* CaNb2F12 (C2): r²SCAN+rVV10 specific heat at constant volume at 298 K 0.674 J/g·K
* MgBeS2 (I-42d): r²SCAN (remark: without LO-TO splitting) maximum zone-center phonon frequency (no LO-TO splitting) 538 cm⁻¹
* Cs2SiF6 (Fm-3m), valence-band holes: HSE06+SOC (remark: The holes are so heavy that they may hop rather than move in bands, which the calculation assumes) peak relaxation-time-normalized power factor at 300 K 0.80 ×10¹⁰ W/(m K² s), peak relaxation-time-normalized power factor at 600 K 0.48 ×10¹⁰ W/(m K² s), peak relaxation-time-normalized power factor at 900 K 0.49 ×10¹⁰ W/(m K² s)
* ordered Sc0.125Al0.875N (Cm): r²SCAN mean static relative permittivity εs 8.9, mean polar optical phonon energy 108 meV, average phonon energy ⟨ħω⟩ 63 meV